Crystal  Space group  System  Theory  Remark  Result
Ba₂FeMoSe₆  I4/m  -  r2SCAN+rVV10  -  electron spin polarization in an energy window around EF 1.29 %; largest on-site spin moment 3.143 μB
Ti4Co5Ni  P4/mmm  -  r2SCAN+rVV10  -  electron spin polarization in an energy window around EF -19.20 %
CsCuBr₃  P6₃/mmc  -  WC  doubtful  electron spin polarization in an energy window around EF -31.07 %
PdNi  Pm3̄m  -  GGA-PBEsol  doubtful  electron spin polarization in an energy window around EF -59.33 %
CuAlSb4O12  P2/m  -  PBE+U  doubtful  electron spin polarization in an energy window around EF -66.47 %
HfNb₂VO₈  Cmmm  +1.6% uniaxial deformation along [001]  GGA-PBE  -  electron spin polarization in an energy window around EF 69.78 %; largest on-site spin moment 1.666 μB
PdCoGe  P6₃/mmc  -  GGA-PBEsol  not the ground state; doubtful  electron spin polarization in an energy window around EF -35.92 %; largest on-site spin moment 1.027 μB
SrBeTiPb₂  P4/nmm  -  GGA-PBE  -  electron spin polarization in an energy window around EF -13.32 %
Ni2In-type Mn₂Sn  P6₃/mmc  -  revPBE  -  electron spin polarization in an energy window around EF -12.93 %; largest on-site spin moment 2.957 μB
Ba₂TiMnO₆  P4/mmm  same cell size and shape as Ba₂ZrMnO₆  GGA-PBE  doubtful  electron spin polarization in an energy window around EF 68.71 %
MoSn₂S₆  C2/m  -  DFT-LDA  doubtful: the run may have ended in a false, metastable or unconverged electronic or spin state  electron spin polarization in an energy window around EF 11.35 %
Mn₂Co₂N  Cmmm  -  GGA-PBE  doubtful  electron spin polarization in an energy window around EF 28.80 %